Task: estimate the r2SCAN linear response result for MnHgAgI5 (space group #4) (transition: Néel).
Answer: molecular-field Néel point from a linear-response calculation 108 K, linear-response Curie–Weiss temperature ΘCW -121 K, energy width of the spin-wave dispersion from a linear-response (LR) calculation 11 meV and linear-response magnon speed 6.1 km s⁻¹

Q: What does r2SCAN+U give for Fe3AsO6 (space group #1)?
A: The mean atomic volume is 10.3 A^3/atom.

Q: What does DFT-r2SCAN give for Na2ZnCo2O5 (space group Cm)?
A: The theoretical Eg (direct) is 1.48 eV.

Q: What does DFT-PBE give for ScTmS3 (space group #62) (remark: 4f levels left out)?
A: The theoretical Eg (direct) is 1.89 eV.

Q: What does r2SCAN+rVV10 give for AlGaCdTe4 (space group #82)?
A: The mean atomic volume is 32.2 A^3/atom.

Q: What does optB86b-vdW give for BPN2F2 (space group #4)?
A: The layer exfoliation energy is 15.7 meV/Å².

Task: estimate the r2SCAN+U+rVV10 result for Ca2MnO5H3 (space group #2).
Answer: crystallographic density Dx 3.01 g/cm³ and energy relative to the most stable decomposition products 47 meV/atom

Q: What does DFT-HSE06 give for HgMnS2 (space group R3m)?
A: The theoretical Eg (direct) is 1.63 eV.